Compound; Symmetry; Case; Method; Remark; Result; lab value
Tl2Se2S; P21/c; -; r²SCAN+rVV10; -; atomic volume 28.9 Å3/atom; -
Au2RhIn; P4/mmm; -; r2SCAN; -; compression modulus 161 GPa; -
CrVS3; R-3; -; r2SCAN; -; formation energy -1.10 eV atom⁻¹; -
Ta2VB4; Immm; -; r2SCAN; -; "calculated density 11.03 g/cm3; energy above the lowest-energy combination of other phases 50 meV/atom; cohesive energy 7.27 eV atom⁻¹; DOS at the Fermi level 0.34 per eV per atom"; -
Mn2Pt5Ga; Cmmm; -; r2SCAN; -; "rigidity modulus 80 GPa; Young's modulus (Y) 212 GPa"; -
ThCo2Al5; Immm; (103) facet, nonmagnetic calculation; r2SCAN; -; E_surf 1.51 J/m^2; -
pyroxmangite (MnSiO3); P-1; -; r²SCAN+U; -; "elongation of the Wulff polyhedron 1.53; equilibrium morphology flatness 1.368; dominant facet family's share of the equilibrium crystal shape (ECS) area 31 %; average surface energy γ_avg of the Wulff particle 0.97 J/m^2; ΔE_f (5 nm particle) -2.609 eV atom⁻¹"; -
orthorhombic CaZrO3; Pnma; -; derived from HSE06, and from the study of doping limits (r²SCAN, against HSE06's band edges); -; doping-limit window width 3.66 eV; -
Y2Zr2N3; R-3m; -; r2SCAN; -; compression modulus 144 GPa; -
LaIn3; Pm-3m; (111) facet; RPBE; -; RPBE molecular adsorption energy of H2 -0.07 eV; -
HoAuIn; P-62m; -; PBEsol; -; "rigidity modulus 43 GPa; Young's modulus (Y) 112 GPa"; -
DyPoBr; Pmmn; -; r²SCAN+rVV10; with spin-orbit coupling; energy above the lowest-energy combination of other phases 32 meV/atom; -
Ca3SnTe4; P4/mmm; -; HSE06; -; computed direct gap E_g^dir 0.98 eV; -
MgTi3N4; Cmmm; -; r2SCAN; -; r²SCAN ΔE_ads(F) -1.591 eV; -
TaTc; Pm-3m; (211) facet; r2SCAN; -; E_surf 3.42 J/m^2; -
Sr(NO3)2; Pa-3; -; r2SCAN; -; "rigidity modulus 14 GPa; Young's modulus (Y) 37 GPa"; shear modulus = 13.8 GPa (298 K, Hill average of single-crystal elastic constants), Young's modulus = 30.9 GPa (293 K, Hill average of single-crystal elastic constants)